compound	symmetry	theory	largest atomic moment [μB]	magnetisation [T]	lead of parallel spins over the best other order [meV per magnetic atom]
CoK<sub>2</sub>O<sub>2</sub>	#72	r2SCAN+U	2.44	0.00	-35.3